formula & space group & system & theory & remark & result & experimental value \\
\hline
tetragonal RhNiAl2 & P4/mmm & (110) facet, 6.2 Å thick film & PBEsol & - & vacuum work function 4.85 eV & - \\
SrCa & Pm-3m & - & PET-OMAD-S (machine-learned potential) & - & incompressibility 14 GPa & - \\
tetragonal TaNbRu2 & P4/mmm & - & rVV10 & doubtful: it includes the strain energy of another functional's geometry & ΔE_f -0.25 eV per atom & - \\
hexagonal VNbC2 & P-6 & - & PBEsol & - & mean atomic volume 11.0 A^3/atom & - \\
tetragonal Zn5S4Te & I-4m2 & - & Stillinger-Weber (force field) & - & stiffness matrix element C44 23.88 GPa & - \\
ScCu3In2O6 & C2/m & - & r²SCAN+rVV10 & - & mean atomic volume 13.3 A^3/atom & - \\
tetragonal PtNiSi2 & P4mm & (110) facet, 6.9 Å thick film & LDA & - & vacuum work function 5.22 eV & - \\
ZrTiGe2 & Pmma & neutral Ti vacancy, 32-atom cell & PBE & - & density of states within about 0.4 eV of the Fermi energy 0.552 states/eV per atom & - \\
cubic MnPtSb & F-43m & neutral Sb antisite on the Pt site, 24-atom simulation cell & RPBE & - & density of states within about 0.4 eV of the Fermi energy 0.327 states/eV per atom; spin polarisation in the vicinity of the Fermi level 13.86 %; total spin magnetic moment of the cell 34.71 Bohr magnetons; maximum atom-resolved spin moment 4.026 Bohr magnetons & - \\
HfNb2Zr3C3N3 & P31m & - & r²SCAN & - & density of states within about 0.4 eV of the Fermi energy 0.222 states/eV per atom & - \\
B19 WIr & - & (001) facet, 4.9 Å thick film & PBEsol & doubtful: it includes the strain energy of another functional's geometry & surface energy per unit area 2.78 J/m² & - \\
SnSi2GeO8 & C2 & - & SevenNet-l3i5 (machine-learned potential) & - & ΔE_f -2.11 eV per atom & - \\
cubic MnRh & Pm-3m & (110) facet, 8.5 Å thick film & PET-OMat-S (machine-learned potential) & - & surface energy per unit area 1.94 J/m² & - \\
rhombohedral ScGeBiTe4 & R3m & - & rev-vdW-DF2 & - & computed E_g 0.66 eV & - \\
monoclinic CdZnSeTe & Cm & - & HSE06@PBE & - & computed widest gap in the density of states around E_F 0.871 eV; computed HOMO-LUMO energy gap ΔE_HL 0.871 eV & - \\
orthorhombic MoPt2Si3 & Pmc21 & Ga atom occupying a Si lattice site (next to 1 Mo, 5 Pt and 2 Si), sublattice concentration 1/12 & PBEsol & - & density of states within about 0.4 eV of the Fermi energy 0.201 states/eV per atom & - \\
HfNi & - & (001) film, about 8 Å thick, with Zr for the outermost Hf & PBEsol & - & average nearest-neighbor distance 2.549 Å; vertical distance between the top and bottom atoms 5.914 Å; distance from a substituted site to the nearest host atom in the film 2.566 Å & - \\
orthorhombic Bi2SeSI2 & Pmc21 & - & HSE06+D3(BJ) & doubtful: it includes the strain energy of another functional's geometry & energy relative to the composition-weighted average of BiSI and BiSeI in their Pnma forms 5.038 meV atom⁻¹ & - \\
tetragonal HfTaNbC3 & I4mm & (110) facet, 6.8 Å thick film & rSCAN & doubtful: it includes the strain energy of another functional's geometry & surface energy per unit area 1.59 J/m² & - \\
tetragonal titanium diantimonide & I4/mcm & (101) facet, 8.8 Å thick film & PBE & - & surface energy per unit area 0.88 J/m² & - \\
rock-salt indium nitride & - & (001) facet, 13.9 Å thick film & PBEsol & doubtful & density of states within about 0.2 eV of the Fermi energy 0.061 states/eV per atom & - \\
NiFe & - & thin (110)-oriented layer, about 10 Å thick, with manganese in place of the outermost iron & PBEsol & - & vacuum work function 4.48 eV & - \\
monoclinic Ga4TeSe2S & P2/m & - & PBE+D3(BJ) & - & length of lattice vector a 6.580 Å; cell parameter along the b axis 3.822 Å; cell parameter along the c axis 16.07 Å; cell angle beta (conventional cell) 90.70 ° & - \\
hcp zinc & - & (10-10) facet, 9.1 Å thick film & PBE & - & vacuum work function 4.26 eV & Zn (P63/mmc): work function 4.33 eV (polycrystal or average over low-index faces) \\
Si2Ge & Pm & - & PBEsol & - & computed E_g 0.00 eV & - \\
orthorhombic ZrNbZn2 & Amm2 & - & PBE & - & computed E_g 0.00 eV & - \\
monoclinic Na4SiGeS5O & Cm & - & SevenNet-l3i5 (machine-learned potential) & - & incompressibility 27 GPa & - \\
Hg2Zn3S4Se & R3m & - & PBEsol & - & lowest zone-centre optic mode frequency (negative when imaginary) 20.63 cm^-1 & - \\
CoCuAl2 & Cmmm & - & MACE-MPA-0 (machine-learned potential) & - & ΔE_f -0.23 eV per atom & - \\
orthorhombic magnesium silicon nitride & Pna21 & C atom occupying a N lattice site (site 1 of 2), sublattice concentration 1/16 & LDA & - & total spin magnetic moment of the cell 1 Bohr magnetons; maximum atom-resolved spin moment 0.575 Bohr magnetons & - \\
nickel & - & (001) facet, 10.4 Å thick film & rSCAN & doubtful: it includes the strain energy of another functional's geometry & surface energy per unit area 2.56 J/m² & Ni (Fm-3m): mean surface energy 1.73 J/m² \\
rhombohedral Li2HfWO6 & R3 & neutral interstitial Li, 40 atoms per supercell, pure elements as reference & LDA & doubtful: it includes the strain energy of another functional's geometry & E_f -1.27 eV & - \\